DFT results

[r2SCAN+rVV10] Sm2 Te5 (Cmcm, orthorhombic): intensity reflection coefficient at 450 nm = 35 %, intensity reflection coefficient at 550 nm = 26 %, intensity reflection coefficient at 633 nm = 53 %, intensity reflection coefficient at 650 nm = 56 %
[r²SCAN] Cu4 Zn4 Zr3 (C2/m, monoclinic): intensity reflection coefficient at 450 nm = 47 %, intensity reflection coefficient at 550 nm = 51 %, intensity reflection coefficient at 633 nm = 54 %, intensity reflection coefficient at 650 nm = 54 %
[r²SCAN] Al3 Ir1 Zr3 (Cmcm, orthorhombic): intensity reflection coefficient at 450 nm = 45 %, intensity reflection coefficient at 550 nm = 51 %, intensity reflection coefficient at 633 nm = 53 %, intensity reflection coefficient at 650 nm = 54 %
[r²SCAN] P1 Ti2 (P-62m, hexagonal): intensity reflection coefficient at 450 nm = 43 %, intensity reflection coefficient at 550 nm = 59 %, intensity reflection coefficient at 633 nm = 63 %, intensity reflection coefficient at 650 nm = 64 %
[r²SCAN] Co2 Fe3 (I4/mmm, tetragonal): intensity reflection coefficient at 450 nm = 50 %, intensity reflection coefficient at 550 nm = 51 %, intensity reflection coefficient at 633 nm = 53 %, intensity reflection coefficient at 650 nm = 54 %